antifluorite potassium oxide (space group #225) was studied in an optimally tuned hybrid (PBE-based), where its computed direct–fundamental bandgap difference (optimally tuned hybrid functional) equals 0.51 eV, its tuned short-range Hartree–Fock exchange fraction equals 26.4 % and its ⟨r²⟩ − ⟨r⟩² of the Wannier function used for tuning equals 1.44 Å².
Within an optimally tuned hybrid (PBE-based, with a spin-orbit correction), CaMg4ZnP4 (space group #156) is found to have a computed direct–fundamental bandgap difference (optimally tuned hybrid functional) of 0.46 eV.
Within an optimally tuned hybrid (PBE-based, with a spin-orbit correction), Cs2Se2 (space group P-62m) is found to have a computed direct–fundamental bandgap difference (optimally tuned hybrid functional) of 0.20 eV.
Na5Ag2Cl7 (space group #139) was studied in an optimally tuned hybrid (PBE-based, with a spin-orbit correction), where its computed direct–fundamental bandgap difference (optimally tuned hybrid functional) equals 1.64 eV.